First-principles data

r2SCAN meta-GGA run on RaTe [Fm-3m] finished: calculated band gap E_g = 2.25 eV
r2SCAN+rVV10 run on AtHfN [Pmmn] finished: calculated band gap E_g = 1.45 eV
HSE06 hybrid DFT run on F4NaTi [P2_1/c] finished: calculated band gap E_g = 3.53 eV
HSE06 hybrid DFT run on AlTe3Th [R-3] finished: calculated band gap E_g = 1.24 eV
HSE06 hybrid DFT run on LiNaRb2Te2 [P-4m2] finished: calculated band gap E_g = 2.99 eV
HSE06 hybrid DFT run on HfTa2O6F2 [Cm] finished: calculated band gap E_g = 4.71 eV
r2SCAN+U run on BaMoO3 [P4/mmm] finished: calculated band gap E_g = 0.88 eV
r2SCANh run on LiOTeY [P4/nmm] finished: calculated band gap E_g = 2.54 eV
HSE06 hybrid DFT run on BiF6NaSr [P3] finished: calculated band gap E_g = 6.46 eV
HSE06 hybrid DFT run on CCl2La2 [P-3m1] finished: calculated band gap E_g = 1.13 eV
r2SCAN+U+rVV10 run on MnSbF8 [C2/c] finished: calculated band gap E_g = 2.83 eV
HSE06 hybrid DFT run on B6O10Pb [C2/c] finished: calculated band gap E_g = 4.71 eV